Calculated properties

compound, symmetry, system, theory, remark, result
an extra Y atom in organosilicate glass (SiCOH) with two methyl groups to three Si, -, "charge +2, mean over cells' lowest sites", r²SCAN, this method missed its lab check; the glass is a bond-switching model, shortest interatomic distance from Y 2.36 Å
Ir, Fm-3m, "substitutional Y on the Ir site at the 1/2⟨110⟩ 60° dislocation, b = 1/2⟨110⟩, line direction ⟨110⟩, slip plane (111), defect spacing of 8.1 Å along the line", GGA-PBEsol, -, "Y nearest-neighbour distance at the dislocation core 2.74 Å; Löwdin Q(Y), core site -0.25 e; distance of the lowest-energy site from the dislocation core centre 4.2 Å; percentage excess in Voronoi volume at its preferred site in the pristine core 8.2 %"
Y atom dissolved interstitially in amorphous Si3N4, -, "net charge +2, mean of per-cell minimum-energy sites", r²SCAN, this method missed its lab check; a learned potential made the glass; the guest binds to a flaw of the glass in some cells; charge or spin leaves the guest in some cells; an electronic state is unsure, shortest interatomic distance from Y 2.23 Å